With RPBE//rev-vdW-DF2, we obtain for MoO3* dissociation to MoO2* + O* at the (111) surface of molybdenum (remark: this method puts whole depositions too far uphill) a reaction energy (each species adsorbed separately) of 0.85 eV.
Calculations on an H atom (neighbours Ga at 1.58 Å (which has 3 O), In at 2.43 Å (5 O); nearest O at 2.68 and 2.68 Å) at an O vacancy holding one H (charge +1; as H on metal; the missing O was bonded to 1 In, 2 Ga and 1 Zn; nearest metals Ga at 1.9 Å, Ga at 2.2 Å, In at 2.3 Å, Zn at 2.5 Å and Ga at 3.0 Å) in InGaZnO4 (amorphous, low density, 4.75 g/cm³) with LAK on r²SCAN geometries (remark: such values missed their lab check, which had only other elements; a learned potential made the glass) yield a quadrupole coupling C_Q of ²H of 0.079 MHz and a field-gradient asymmetry η of 0.14.
With ωB97M-V//ωB97X-D3(BJ), we obtain for gaseous NbF4(NHMe) (name: tetrafluoro(methylamido)niobium) a Nb 4d share of the extra electron's orbital in the relaxed anion of 74 %, a F 2p share of the extra electron's orbital in the relaxed anion of 15 %, a share of the extra electron's orbital in the relaxed anion that lies outside the free atoms' occupied shells of 8 % and a root-mean-square radius of the extra electron's orbital in the relaxed anion of 1.4 Å.
Calculations on the AlH(CH3)Br* → AlHBr* + CH3* reaction on aluminum-terminated γ-TiAl(110) with optB88-vdW//rev-vdW-DF2 (remark: the same calculation in rev-vdW-DF2 missed its lab check) yield an activation barrier from the adsorbed reactant of 0.41 eV and an energy of the transition state relative to the gas-phase reactant of -1.40 eV.
With DD-PBE0 on HSE06 geometries, we obtain for Ag on Si's site in α-quartz SiO2 (P3221) (charge -2, spin 1/2, about C2 symmetry, nucleus: O with 1 Si at 1.56 Å and 1 Ag at 1.99 Å, 1.99 Å from the atom with the most spin, mean of 2 alike) an isotropic ¹⁷O hyperfine coupling a of -45.7 MHz, an axial ¹⁷O hyperfine coupling b (A∥ = a + 2b) of -16.6 MHz and a net spin on the atom (in its Voronoi cell) of 0.096 electrons.
With r²SCAN, we obtain for a Zn atom (bonded to 4 O; 3.18 Å from the defect) at interstitial H (charge -1; as H on metal; nearest metals Zn at 1.9 Å, In at 2.0 Å, In at 2.2 Å, Zn at 3.2 Å and Ga at 3.3 Å) in a-In–Ga–Zn–O with cation ratio In:Ga:Zn = 5:1:6 (remark: not checked against measurements; a learned potential made the glass; usually not the lowest form at this charge; without the cell's charged background, about 0.2 eV higher per unit of positive charge; with the core hole its sign may differ) an initial-state Zn 1s binding-energy shift (relative to its element's mean in the defect-free film) of 0.25 eV and an initial-state Zn 1s binding-energy shift (relative to the same atom without the defect) of -0.10 eV.
With optB86b-vdW, we obtain for a single MoS2 sheet on a polar monolayer Ga2S3 substrate of the α-In2Se3 structure type (30°-twisted 2×2-on-√3×√3 heterostructure, misfit strain in the polar layer, its octahedral side in contact, its dipole directed away from MoS2) (remark: not checked against measurements) an interlayer binding energy of 18.93 meV/Å², an interlayer spacing between the facing atomic planes of 3.320 Å and an electrostatic potential step (vacuum above minus below) of -1.406 V.
With HSE06 on r²SCAN geometries (VASP), we obtain for interstitial Ar at the intrinsic stacking fault on (111) in germanium (#227) (q = 0, with respect to the lowest-energy site in the bulk) (remark: not checked against measurements) a site energy (1.6 Å from the fault's middle, beside 6 Ge) of -1.403 eV.
Calculations on a surface O atom (bonded to 3 Ru, and to Mo of the adsorbate; level with the adsorbate-free surface's top heavy atom) beside intact adsorbed MoOCl4 on Ru(0001) slab with an ordered (2×2) overlayer of O adatoms in threefold hcp positions (¼ monolayer) (surface coverage 0.99 nm⁻²) with r²SCAN+rVV10 (remark: at best metastable, as a reacted form is lower) yield a shortest bond length O-Ru of 2.01 Å, a longest bond length O-Ru of 2.04 Å and a bond length O-Mo (to the adsorbate) of 2.06 Å.
With r²SCAN-D4/SMD//B3LYP-D4, we obtain for Si-H cleavage by HF2⁻(aq) in SiH(SiH3)2-H (cluster model for Si) (no further explicit waters, etchant at 1 mol/L, associative path) (remark: this method missed its lab check; with so few waters the separated reactants lie too high, so the etchant seems too reactive) a Gibbs energy of the reactant complex relative to the separated reactants (25 °C) of 23.0 kJ/mol, a Gibbs energy of the first transition state relative to the separated reactants (Si-F forms, 25 °C) of 78.9 kJ/mol, a Gibbs energy of the intermediate relative to the separated reactants (adduct, 25 °C) of 44.2 kJ/mol, a Gibbs energy of the second transition state relative to the separated reactants (Si-H breaks and H transfer, 25 °C) of 54.6 kJ/mol and a Gibbs energy of the product complex relative to the separated reactants (25 °C) of -55.3 kJ/mol.
With rev-vdW-DF2, we obtain for SiCl2I2 adsorbed on the silicon-terminated (021) face of the C49 polymorph of TiSi2 (a axis shortest, b axis longest) (remark: this method missed its lab check on binding energies) a harmonic free energy of adsorption at 10 Pa (200 °C) of 0.68 eV, a harmonic free energy of adsorption at 10 Pa (300 °C) of 0.93 eV and a harmonic free energy of adsorption at 10 Pa (400 °C) of 1.18 eV.
With ωB97X-D3(BJ), we obtain for gaseous NiCl2(thf)⁻ (doublet, anion of: dichloro(tetrahydrofuran)nickel) a Ni-Cl distance (center to ligand) of 2.229 Å, a Ni-O distance of 2.227 Å, a Cl-Ni-Cl angle of 158 degrees and a Cl-Ni-O angle of 101 degrees.
Calculations on rhombohedral InGaZnO4 (R3m) with Ge substituting for 11.1% of the Ga (1.4×10²¹ dopants per cm³) (Ga and Zn ordered into separate layers, periodic impurities in the neutral charge state, lattice vectors from r2SCAN before doping, SOC off) with r²SCAN (remark: the same calculation in HSE06 missed its lab check) yield a rise of the absorption edge (undoped host with as many electrons in rigid bands) of 1.350 eV, an optical effective mass (undoped host with as many electrons in rigid bands) of 0.467 m_e and a unscreened plasma energy (undoped host with as many electrons in rigid bands) of 2.01 eV.
With transition-state theory on r²SCAN+rVV10 (no better than guessing on published processes), we obtain for the initial uptake of tricarbonyl(trimethylenemethane)ruthenium after the inhibitor (dimethylamino)trimethylsilane (100 Pa; a layer with a one-molecule gap in each cell wherever it stays) on bare TiN(100) versus amorphous SiO2 with 4.1 OH per nm² (precursor at 10 Pa) (remark: this method missed its lab check on sticking probabilities; first steps on ideal surfaces, not a film's selectivity; one patch of a glass that a learned potential made; the limits are for a further step that takes 1 s or no time; the reference surface relaxed to a lower form; the slab has a lower form; this approach missed its lab check on selectivity; uptake on SiO2 is rough) a lower limit of log10 of the uptake rate on TiN(100) over that on SiO2 (250 °C) of 12.1 and a upper limit of log10 of the uptake rate on TiN(100) over that on SiO2 (250 °C) of 17.4.
With HSE06, we obtain for O interstitial in amorphous In-Ga-Zn-O (In:Ga:Zn = 1:2:1) (at a site where it rests at charge 0 as a peroxide ion, with O bonded to Zn at 2.04 Å, Zn at 2.04 Å, Zn at 2.05 Å, and O bonded to Ga at 2.01 Å, In at 2.20 Å) (remark: a learned potential made the glass; not checked against measurements, and a related check on crystals missed; a single hole may be bound too weakly; one site in one model; includes a lasting rearrangement of the glass) a transition level below conduction band (-1/-2) of 1.61 eV and a transition level above valence band (-1/-2) of 1.09 eV.
With rev-vdW-DF2, we obtain for CNH adsorbed on Al-terminated Al3Ta(110) a net Bader charge on the adsorbate of -2.00 e, a work function change on adsorption (one adsorbate per 1.4 nm²) of -0.09 eV and a highest harmonic wavenumber of the adsorbate of 3372 cm-1.
Calculations on an O atom (bonded to 1 In and 2 Ga at 1.89 to 2.06 Å) in a-In–Ga–Zn–O with cation ratio In:Ga:Zn = 2:1:1 (defect-free, melt-quenched sample 5) with r²SCAN with semicore states (remark: such values missed their lab check; a learned potential made the glass) yield a quadrupole coupling C_Q of ¹⁷O of 4.86 MHz.
Calculations on (1-ethyl-1,4-cyclohexadiene)(ethylbenzene)ruthenium adsorbed on H-terminated Si(100)-(2×1), one H per surface dimer atom (slab cell with a surface area of 1.18 nm²) with transition-state theory on rev-vdW-DF2//r²SCAN+rVV10 (remark: not checked against measurements) yield a log10 of the rate constant of molecular desorption in s⁻¹ (150 °C) of 12.2.
With r²SCAN+rVV10, we obtain for a pseudomorphic Ni film on Ag(110) (3 ML thick) (remark: two layers have merged into one denser, buckled layer) a work function of 4.78 eV, a shortest distance from the first layer to substrate Ag of 2.58 Å, a Bader charge per atom of the first layer of 0.03 e, a magnitude of the top layer's Hirshfeld spin moment per atom of 0.89 μB and a top layer's d-band centre relative to the Fermi level of -1.60 eV.
With RPBE//r²SCAN+rVV10, we obtain for the reaction Ge2H6(g) → GeH3* + GeH3* (dissociative adsorption; GeH3 goes to the Ge atom and GeH3 to the Si atom) at two neighbouring rebonded atoms at a step's foot (bare Si and bare Ge) on stepped Si(001)-(2×1) with rebonded SB steps, H-terminated except at the reaction site (lateral cell area of 4.73 nm²) (remark: not checked against measurements; other bonds change too; the product isn't quite the equation's) a reaction energy (from the separated reactants to the product) of -0.53 eV.
Calculations on a C atom (bonded to 3 H and Zr) of gaseous methoxo(methyl)bis(methylcyclopentadienyl)zirconium (Zr(MeCp)2Me(OMe)) (isolated-molecule calculation) with RPBE ΔSCF on r²SCAN+rVV10 geometries (remark: its lab check passed, but lacked some of these elements) yield a core-level C 1s binding energy (from the vacuum level, calibrated to one measured line) of 288.11 eV and a core-level C 1s binding-energy shift (relative to C bonded to 4 H in gaseous CH4) of -2.73 eV.
Calculations on the argon–indium neutral-atom pair in isolation (lowest-lying state found, measured from the free-atom dissociation limit) with scalar-relativistic MP2 (remark: not checked against measurements) yield an interaction energy (0.3 Å apart) of 6178.8 eV, an interaction energy (0.35 Å apart) of 4201.7 eV, an interaction energy (0.4 Å apart) of 2945.4 eV, an interaction energy (0.45 Å apart) of 2136.5 eV, an interaction energy (0.5 Å apart) of 1592.9 eV and an interaction energy (0.6 Å apart) of 941.5 eV.
With r²SCAN, we obtain for a Ga atom (with a share of the trapped electrons; neighbours O at 1.90, 1.91 and 1.96 Å; nearest metal Ga at 2.49 Å; 1.59 Å from the defect) at an O vacancy holding one H (charge -1; as H on metal; the missing O was bonded to 3 Ga; nearest metals Ga at 1.6 Å, Ga at 1.6 Å, Ga at 2.1 Å, Ga at 3.3 Å and Ga at 3.4 Å) in Ga2O3 in the amorphous state (remark: a learned potential made the glass; metals trap two of the electrons, and in HSE06 such forms are almost never as stable as charge +1) a gain of s electrons in the atom's sphere (relative to the same atom without the defect) of 0.11.
With scalar-relativistic Hartree-Fock, we obtain for the chlorine–arsenic neutral-atom pair in isolation (lowest-lying state found, measured from the free-atom dissociation limit) (remark: not checked against measurements) an interaction energy (0.2 Å apart) of 10494.3 eV, an interaction energy (0.25 Å apart) of 6454.8 eV, an interaction energy (0.3 Å apart) of 4173.9 eV, an interaction energy (0.35 Å apart) of 2841.5 eV, an interaction energy (0.4 Å apart) of 2027.3 eV and an interaction energy (0.45 Å apart) of 1498.7 eV.